First-principles data

C14H12ClNO (space group Pc) was studied in r²SCAN+rVV10 shifted to the HSE06 gap, where its onset of direct absorption at 1 per μm equals 3.45 eV, its calculated onset above band gap equals 0.11 eV, its onset of direct absorption at 10 per μm equals 3.46 eV, its direct absorption at 589 nm equals 0.00 per μm and its efficiency of an ideal solar cell 0.5 μm thick by direct absorption equals 1.4 %. Within r²SCAN shifted to the HSE06 gap, K3Y2ScO6 (space group C2/m) is found to have an onset of direct absorption at 1 per μm of 5.81 eV, a calculated onset above band gap of 0.31 eV, an onset of direct absorption at 10 per μm of 5.97 eV, a direct absorption at 589 nm of 0.00 per μm and an efficiency of an ideal solar cell 0.5 μm thick by direct absorption of 0.0 %.